Computed values

* bare TiN(100), B atom (in B2H5; bonded to 3 H and B, and to Ti of the surface) of the adsorbed product of the step B2H6 → H* + B2H5* (B2H6 dissociates at its B-H bond), coverage 0.86 per nm²: r2SCAN+rVV10 (remark: the product may have lower forms) minimum B–H bond length 1.24 Å, distance from B to its farthest bonded H neighbor 1.32 Å, B–B bond length 1.75 Å, B–Ti bond length to the surface 2.32 Å, perpendicular height above the outermost heavy atom of the adsorbate-free substrate 2.1 Å
* HfO<sub>2</sub>(001) (monoclinic, fluorinated, bridging F: 7.6 nm⁻²), B atom (bonded to 4 H and B; 2.5 Å above the adsorbate-free surface's top heavy atom) of intact adsorbed B2H6, coverage 0.95 per nm²: r2SCAN+rVV10 (remark: one of several forms of this termination; the surface is metastable, as it has a lower form; at best metastable, as a reacted form is lower) minimum B–H bond length 1.19 Å, distance from B to its farthest bonded H neighbor 1.32 Å, B–B bond length 1.73 Å